Simulation summary

Crystal; Symmetry; Case; Method; Remark; Result; experiment
amorphous indium zinc oxide with an atomic In:Zn ratio of 1:1; -; "O atom (bonded to 2 In and 2 Zn; 2.47 Å from the defect) at interstitial H (charge -1; as H on metal; nearest metals Zn at 1.6 Å, In at 2.0 Å, In at 2.7 Å, Zn at 2.7 Å and Zn at 2.8 Å)"; HSE06 on r²SCAN geometries; "such values missed their lab check; a learned potential made the glass; usually not the lowest form at this charge; includes a lasting rearrangement of the glass"; ¹⁷O C_Q -1.37 MHz; -
amorphous oxide with a metal composition of In:Ga:Zn = 3:1:1; -; O atom (bonded to 2 In and 1 Zn at 2.00 to 2.12 Å), undefected host, quenched structure no. 7; r²SCAN; "such values missed their lab check; a learned potential made the glass"; "¹⁷O C_Q 5.42 MHz; electric field gradient asymmetry parameter 0.48"; -
MoF5(ads) → MoF4(ads) + F(ads) on Mo3Si(110) (Si termination, Mo precoverage 17.7 nm⁻²); -; slab cell with a surface area of 1.35 nm²; RPBE//rev-vdW-DF2; "an adsorbed state may be short-lived; it may split as it lands; further bonds break past the saddle"; barrier height from the adsorbed reactant to the transition state 0.02 eV; -
near-interface V_O–N defect in the a-SiO2/β-Ga2O3(-201) stack; -; 1.0 Å into β-Ga2O3 from interface 1; TASK; "one site in one model; shallow levels aren't counted; the passivant doesn't stay bonded at the defect; includes a wider rearrangement of the stack; a more oxidized form may be more stable"; "equilibrium charge state for EF at EV of β-Ga2O3 5 e; favored defect charge state with the Fermi level at EC of β-Ga2O3 -1 e"; -
reaction Ni(iPr-amd)2* → Ni(CH3CH(CH2)NC(CH3)NCH(CH3)CH3)(iPr-amd)* + H* on Al/Ni-terminated NiAl(110) precovered with 21.9 Ni per nm²; -; 1.64 nm² cell, iPr-amd: N,N'-diisopropylacetamidinate; rev-vdW-DF2; "the barrier may be far too high, as the path may not begin at the reactant's lowest pose; the surface itself rearranges; the program warned about an electronic state"; "imaginary frequency of the transition state (magnitude, rigid slab) 813 1/cm; q_Bader(ads) at the TS -0.57 e; ZPVE correction to the forward barrier height -0.19 eV"; -
reaction chd* → cyclo[CH2CHCHCHCHCH]* + H* on Ru(0001) precovered with 2.5 acac per nm²; -; 1.59 nm² cell, acac: acetylacetonate, chd: 1,3-cyclohexadiene; r²SCAN+rVV10//rev-vdW-DF2; the same calculation in rev-vdW-DF2 missed its lab check on clean surfaces' barriers; barrier height from the adsorbed reactant to the transition state 0.01 eV; -
Si0.5Ge0.5(100)-(2×1), with one H on each dimer atom; -; etch step (*Ge)(*Si)(*SiH)Ge(OH) + H2O(g) + H2O(g) → (*Ge)(*SiH)Ge(OH)2 + *SiH + H2O(g) (H2O breaking the Ge-Si back bond, with a second H2O as the proton's relay), at the Ge that starts bonded to O at 1.81, Si at 2.40, Si at 2.48 and Ge at 2.45 Å, whose 2.40 Å bond breaks, 1.22 nm² cell; rev-vdW-DF2//r²SCAN+rVV10; "not checked against measurements; one random arrangement of the alloy"; "total adsorption energy of the two co-adsorbed reactants (negative for exothermic adsorption) -0.91 eV; ΔE (separated reactants → separated products) 0.29 eV; ΔE (separated reactants → adsorbed products) -0.15 eV; desorption energy of the gas-phase product 0.45 eV"; -
Rh1 Si1; Pnma, #62; aluminum substituting for silicon; RPBE on r²SCAN geometries; not checked against measurements; Al impurity formation energy, referenced to bulk Al and bulk Si 0.15 eV; -
Mg1 O2 Zn1; Pmc21, #26; lithium in an interstitial position, ordered phase of the alloy; DD-RSH-CAM; "a lower state may be missing; this method missed its lab check"; "max. stable charge state q 1 e; lowest stable defect charge state 0.00 e"; -
amorphous SiO_x network with stoichiometry x = 1.5 (represented by Si44O66); -; one NH3 molecule, lowest-energy site in one cell, centered 2.2 Å from the nearest atom of the pristine glass, shortest contact N–Si 1.96 Å; r²SCAN on r²SCAN+rVV10 geometries; "not checked against measurements; the glass is a bond-switching model"; solution energy (relative to the free gas, negative if bound) -0.49 eV; -
Ge(100)-(2×1) with one SH and one H on each dimer, all SH on the same side of the dimer row; -; etch step (*Ge)2(*GeH)Ge(SH) + HF(g) + HF(g) → (*Ge)(*GeH)GeF(SH) + *GeH + HF(g) (HF breaking the Ge-Ge back bond, with a second HF as the proton's relay), initial geometry of the site Ge: Ge–S 2.26 Å, Ge–Ge 2.45, 2.46 and 2.50 Å, 1.28 nm² in-plane cell; RPBE//r²SCAN+rVV10; not checked against measurements; "total adsorption energy of both molecules before reaction, negative if bound -0.23 eV; ΔE_rxn (separated reactants → separated products) 0.86 eV; most favorable ΔEr among the sites examined, with reactants and products both at infinite separation 0.65 eV; ΔE_rxn (separated reactants → adsorbed products, before desorption) 0.77 eV"; -
otherwise H-terminated 4H-SiC(000-1); -; reaction F* + H* → HF(g) (recombinative desorption) at two neighbouring top atoms (C-F and C-H), A_cell = 0.98 nm²; transition-state theory on rev-vdW-DF2//r²SCAN+rVV10; "r2SCAN+rVV10 missed its lab check on barriers; a spin crossing wasn't calculated"; "log₁₀(k/s⁻¹) for barrier crossing at 1100 °C 5.0; log₁₀(k/s⁻¹) for barrier crossing at 1350 °C 6.6; log₁₀(k/s⁻¹) for barrier crossing at 1600 °C 7.7"; -
MgAl2O4 spinel; Fd-3m; Sn on Mg's site; HSE06; -; "zero-phonon line (ZPL) for hole capture at q = +1 4.10 eV; lattice reorganization energy λ (h⁺ capture, initial q = +1) 1.31 eV; ⟨ħω⟩ (h⁺ capture, initial q = +1) 88 meV; lower-bound estimate of the Huang–Rhys parameter S for hole trapping in charge state +1 14.9; crossing-point barrier for nonradiative multiphonon hole capture by the center in charge state +1 1.50 eV; peak emission energy Eem for hole capture at charge +1 (if radiative) 2.79 eV"; -
amorphous Ga-Zn oxide (Ga:Zn = 1:5); -; "Zn atom (bonded to 4 O; 2.51 Å from the defect) at interstitial H (charge -1; as H on metal; nearest metals Zn at 1.7 Å, Zn at 2.0 Å, Zn at 2.4 Å, Zn at 2.5 Å and Zn at 2.9 Å)"; HSE06 on r²SCAN geometries; "such values missed their lab check; a learned potential made the glass; usually not the lowest form at this charge"; ⁶⁷Zn quadrupolar coupling constant C_Q -22.3 MHz; -
amorphous indium gallium oxide with an atomic In:Ga ratio of 1:5; -; O atom (bonded to 2 In and 2 Ga at 1.84 to 2.52 Å), undefected host, quenched structure no. 3; HSE06 on r²SCAN geometries; "such values missed their lab check; a learned potential made the glass"; ¹⁷O C_Q 3.59 MHz; -
reaction Ni(CH2CHCH2)(Cp)* → Ni(CH2CHCH2)* + (Cp)* on Ni/Si-terminated NiSi(111) precovered with 2.6 N(CH3)2 per nm²; -; slab cell with a surface area of 1.16 nm²; harmonic transition-state theory on rev-vdW-DF2; "this method missed its lab check on clean surfaces' barriers; the layer rearranges into a higher form than its reference, and a lower one may exist; the barrier may be too high, as the path starts above the reactants' lowest state; may be too fast, as any rise to the separated fragments isn't counted"; "log10 of the forward rate constant in s⁻¹ at 200 °C 4.6; log10 of the forward rate constant in s⁻¹ at 300 °C 6.0; log10 of the forward rate constant in s⁻¹ at 400 °C 7.0"; -
β-Ga2O3; C2/m; vanadium (V, which isn't a vacancy) on Ga's site, in its lowest form at each charge; HSE06; not checked against measurements; defect relaxation volume for q = 0 1.5 Å3; -
baddeleyite (ZrO2); -; selenium substituting for oxygen, charge -1, spin 1/2, on the O site with 3 Zr at a mean 2.09 Å, about C1 symmetry, nucleus: Zr with 6 O at 2.14 to 2.27 Å and 1 Se at 2.49 Å, with the most spin; r²SCAN on HSE06 geometries; "hardly checked against measurements for such a metal; the orbital term is left out, and may be large; the isotropic part lacks core polarization; in a test radical the isotropic part was over 25% off the all-electron value"; Zr-91 spin-dipolar hyperfine constant A_dip (A∥ = A_iso + 2A_dip) 7.96 MHz; -
amorphous indium zinc oxide with an atomic In:Zn ratio of 1:2; -; "In atom (bonded to 6 O; 3.12 Å from the defect) at an O vacancy with one H 4.2 Å away (charge -1; as H on metal; the missing O was bonded to 2 In and 2 Zn; the metals nearest to the vacant site are In at 1.6 Å, Zn at 2.0 Å, Zn at 2.5 Å, In at 3.1 Å and Zn at 3.3 Å)"; HSE06 on r²SCAN geometries; "such values missed their lab check, which had only other elements; a learned potential made the glass; it may ionize in a larger cell; metals trap two of the electrons, and in HSE06 such forms are almost never as stable as charge +1"; indium-115 quadrupolar coupling C_Q 176 MHz; -
Si; -; bismuth-vacancy complex (V_Si–Bi_Si), lowest-energy configuration for each charge state; HSE06; the spin is unsure; "formation energy relative to the unstrained crystal at -1.5% hydrostatic volume strain, defect charge 0 7 meV; formation energy relative to the unstrained crystal at +1.5% hydrostatic volume strain, defect charge 0 -26 meV; change in defect formation energy at +2% biaxial strain in the (001) plane, most favorable orientation, charge state 0 -143 meV; change in defect formation energy at -1% strain under uniaxial stress along [110] for charge state 0, most favorable orientation -16 meV; change in defect formation energy at +1% strain under uniaxial stress along [110] for charge state 0, most favorable orientation -41 meV"; -
Mg1 O1; -; carbon substituting for oxygen, total magnetic moment 2 μB for q = 0 and 1 μB for q = -1; DD-r²SCAN; -; "configuration-coordinate difference ΔQ between the q = 0 and q = -1 equilibrium geometries 1.41 amu^½ Å; largest atomic displacement between the 0 and -1 charge states 0.10 Å"; -
Co (112); Fm-3m, #225; off-cut from (111), not reconstructed; RPBE on rescaled PBEsol geometries; not checked against measurements; γ_surf 2.17 J m⁻²; Co (Fm-3m): mean surface energy 2.282 J/m² (high temperature, near melting point)
C2/m β-Ga2O3 with 4.17% Se-for-Ga substitution (1.6×10²¹ dopants per cm³); -; ordered array of neutral impurities, 4 nearest-neighbor O, pure host's r2SCAN lattice, local symmetry Cs, spin-orbit coupling neglected; TASK on r²SCAN geometries; "not checked against measurements; another form is close in energy, and other methods may prefer it"; "Se-projected weight of the conduction-band edge 1.2 %; minority-spin CBM minus majority-spin CBM 0.017 eV"; -
SiO2(101) (α-cristobalite, 4.9 single silanols/nm²); -; "band of the Si-O stretch of O bonded to Hf and Si (mixed with the Hf-O stretch of O bonded to Hf and Si; one mode per cell) at the reacting site after the step O-H* + HfCp2Cl2 → O-Hf(C5H5)2Cl* + HCl, 1.6 nm² per periodic cell"; PBEsol; "not checked against measurements; the product may have lower forms"; IR intensity per cell from the dynamic dipole normal to the surface 530 km/mol; -
amorphous In-Ga-Zn oxide (In:Ga:Zn = 4:1:1); -; "O atom (bonded to 3 In and 1 Zn; 3.24 Å from the defect) at interstitial H (charge -1; as a hydroxyl; nearest metals Zn at 2.4 Å, In at 2.7 Å, In at 3.1 Å, Ga at 3.1 Å and Ga at 3.2 Å)"; LAK on r²SCAN geometries; "such values missed their lab check; a learned potential made the glass; it may ionize in a larger cell; metals trap two of the electrons, and in HSE06 such forms are almost never as stable as charge +1; includes a lasting rearrangement of the glass"; ¹⁷O C_Q -2.29 MHz; -
Tl-substituted ZnO (P63mc, Zn-site dopant fraction 6.25%, dopant concentration 2.6×10²¹ cm⁻³); -; periodic dopants in charge state q = 0, undoped lattice parameters from r2SCAN, w/o SOC; HSE06 on r²SCAN geometries; "not checked against measurements; its carriers are neither clearly free nor bound; the conduction band edge is ill-defined"; "doping-induced shift of the lowest sublevel of the split conduction band edge (majority spin) -1.299 eV; spectral weight of the lowest CBM-derived majority-spin level 70 %; majority-spin energy shift due to doping of the second-lowest-lying level of the split conduction band bottom 1.372 eV; spectral weight of the second-lowest level into which the conduction band edge splits, majority spin 27 %"; -
amorphous oxide with a metal composition of In:Ga:Zn = 2:1:3; -; "O atom (bonded to 1 In and 3 Zn; 3.50 Å from the defect) at an O vacancy holding one H (charge -1; as H on metal; the missing O was bonded to 1 In, 1 Ga and 1 Zn; nearest metals Zn at 1.7 Å, Ga at 1.7 Å, In at 2.3 Å, In at 2.8 Å and Zn at 3.2 Å)"; r²SCAN; "not checked against measurements; a learned potential made the glass; it may ionize in a larger cell; metals trap two of the electrons, and in HSE06 such forms are almost never as stable as charge +1; without the cell's charged background, about 0.2 eV higher per unit of positive charge; with the core hole its sign may differ"; "initial-state chemical shift of the O 1s binding energy from its mean in the defect-free film 0.14 eV; initial-state O 1s core-level binding energy shift relative to the same atom in the defect-free structure -0.03 eV"; -
α-Al2O3(0001), initially bare, with O replaced by 2 F at 10.2 per nm²; -; recoil ejection of AlF from the surface, collective outward-normal kick to AlF including bridging ligands, 1 Al-O, 3 Al-F and 1 F-Al surface bonds, Al 2.74 Å below the highest atom, 1.37 nm² cell, 0 K; r²SCAN molecular dynamics; not checked against measurements; "estimated outward kinetic energy Ek retained by AlF3 after ejection by a recoil of 19.17 eV 0.26 eV; estimated outward kinetic energy Ek retained by AlF3 after ejection by a recoil of 20.22 eV 0.59 eV"; -
hydroxylated anatase TiO2(001), with 4.7 terminal OH per nm²; -; "surface Ti atom (bonded to 5 O, and to Cl of the adsorbate; 1.6 Å below the adsorbate-free surface's top heavy atom; one of 2 alike) beside intact adsorbed SiHCl3, coverage 0.78 per nm²"; r²SCAN+rVV10; the real surface's full reconstruction is left out; "shortest Ti–O bond length 1.76 Å; largest bond length d(Ti–O) 2.14 Å; Ti(surface)-Cl(adsorbate) bond distance 2.51 Å"; -
aqueous species AlF2(H2O)–OAl(OH)2(H2O); -; prior to attack on the bond marked by the dash; B3LYP-D4/C-PCM; -; length of the Al–O bond to the leaving group 1.817 Å; -
amorphous In-Zn oxide (In:Zn = 1:5); -; "O atom (of a hydroxyl; neighbours Zn at 1.99 Å (which has 4 O), Zn at 2.07 Å (4 O), In at 2.17 Å (5 O); H at 1.022 Å; 1.02 Å from the defect) at interstitial H (charge +1; as a hydroxyl; nearest metals Zn at 2.4 Å, Zn at 2.5 Å, Zn at 2.5 Å, Zn at 2.6 Å and In at 2.7 Å)"; HSE06 on r²SCAN geometries; "such values missed their lab check; a learned potential made the glass"; "¹⁷O C_Q -3.42 MHz; electric field gradient asymmetry parameter 0.45"; -
GaF3(01-12) at its sixfold site; -; reaction Ga(Me2amd)3* → Ga vacancy + Ga(Me2amd)3(g) (Me2amd = N,N'-dimethylacetamidinate) at a top Ga atom (originally bonded to 6 F), 2.01 nm² cell; r²SCAN+rVV10; "not checked against measurements; a state may be metastable"; ΔE_des of the etch product 4.85 eV; -